Simulation summary

Calculations on the reaction [C2H5S2]* + MoCl5 → Cl* + [C2H5S2]MoCl4* at a full inhibitor layer of 1,2-ethanedithiol (bound by ethanedithiol → C2H5S2* + ½ H2; 3.4 per nm²) on pristine TiN(100) (1.78 nm² supercell) with r²SCAN+rVV10 (remark: the reference layer relaxed to a lower form) yield a reacting Mo–S bond distance at the saddle point of 3.34 Å, a reacting Cl–Ti bond distance at the saddle point of 3.89 Å and a reacting Mo–Cl bond distance at the saddle point of 2.33 Å.
With transition-state theory on rev-vdW-DF2//r²SCAN+rVV10, we obtain for MoO2Cl2 adsorbed on a full inhibitor layer of aniline (bound by aniline + OH* → C6H6N* + H2O; 3.6 per nm²) on (0001) surface of wurtzite CoO bearing 5.7 bridging OH groups per square nanometre, representing cobalt native oxide (in-plane cell area 1.40 nm², pressure of the gas 10 Pa) (remark: not checked against measurements; this method nearly closes the oxide's gap; with estimated vibrations) a log10 θ_mol,eq (fractional, non-reactive) at 400 °C of -0.3.
Calculations on the reaction O-[C4H12NSi]* + MoCl5 → O-MoCl4* + [C4H12NSi]Cl at a full inhibitor layer of bis(dimethylamino)dimethylsilane (bound by SiMe2(NMe2)2 + H* → SiC4H12N* + C2H7N; 2.0 per nm²) on amorphous MoO3 with 4.1 OH/nm² (model of the native oxide on Mo) (1.46 nm² supercell) with HSE06-D3(BJ)//r²SCAN+rVV10 (remark: not checked against measurements; one patch of a glass that a learned potential made) yield a TS energy relative to separated reactants of -0.08 eV, an E(adsorbed products) − E(separated reactants) of -0.60 eV and an overall reaction energy, separated reactants to separated products of -0.37 eV.
Calculations on the reaction O-H* + HfCl4 → O-HfCl3* + HCl at a full inhibitor layer of benzoic acid (bound by PhCOOH + OH* → C7H5O2* + H2O; 5.0 per nm²), less one molecule per cell, on amorphous HfO2 with 6.7 OH per nm² (1.19 nm² cell) with optB88-vdW//r²SCAN+rVV10 (remark: not checked against measurements; a higher saddle may lie on the way; a surface atom is drawn up, over an unknown barrier; an unconfirmed saddle; one patch of a glass that a learned potential made; the inhibitors move aside, over an unknown barrier) yield a TS energy relative to separated reactants of 0.14 eV, a ΔE‡ (from the adsorbed state) of 0.81 eV and a change in transition-state energy on inhibition, inhibited minus uninhibited, most favourable site on each surface of 1.63 eV.